Calculated properties

regular Si-Si bond with added 2 H near the interface of Si4O5N2 on Si(001), Si side of interface 1, d = 1.0 Å; r²SCAN (remark: one site in one model; not checked against measurements); binding energy (positive if bound) relative to 2 separate atoms of interstitial H 5.5 Å into the Si (Fermi level at the VBM of Si) 1.89 eV; binding energy (positive if bound) relative to 2 separate atoms of interstitial H 5.5 Å into the Si (Fermi level at mid-gap of Si) 2.64 eV; binding energy (positive if bound) relative to 2 separate atoms of interstitial H 5.5 Å into the Si (Fermi level at the CBM of Si) 2.78 eV